crystal  symmetry  case  method  remark  result  observed
tetragonal ZrGeSb  P4/nmm  V_Ge^{×}, 24-atom supercell  DFT-PBEsol  -  near-Fermi-level density of states (DOS, window half-width ≈ 0.4 eV) 0.408 states/eV per atom  -
rhombohedral ordered InTe0.5Se0.5  R3m  sheet, 2L  HSE06@PBE  doubtful  electron affinity χ 4.05 eV  -
orthorhombic ordered NaAl0.5Ga0.5F4  Amm2  -  PET-MAD-S 1.6 (machine-learned potential)  -  volume 12.4 Å³ per atom  -
tetragonal BaMg2Zn2Si3  P-4m2  Hf_Ba, site fraction 1/4  DFT-PBE  -  near-Fermi-level density of states (DOS, window half-width ≈ 0.4 eV) 0.250 states/eV per atom  -
trigonal CdZn5O6  P3m1  -  AM05  -  calculated Eg 0.25 eV  -
LiNbO3-type lithium tantalate(11-20) surface  -  10.3 Å thick film  DFT-PBEsol  -  calculated Eg 3.46 eV  bulk LiTaO3 (R3c): band gap = 4.8 eV
trigonal ordered Cd0.75Zn0.25Se  P3m1  Cd_Zn^{×}, 32-atom supercell  DFT-PBE  -  mean outward displacement of first-shell atoms from the defect site 0.134 Å; largest displacement of a host atom 0.149 Å  -
tetragonal Ti2AuCu  P4mm  Zr_Ti (next to 2 Au, 4 Cu and 8 Ti), dopant: Zr, 25%  DFT-PBEsol  -  near-Fermi-level density of states (DOS, window half-width ≈ 0.4 eV) 0.596 states/eV per atom  -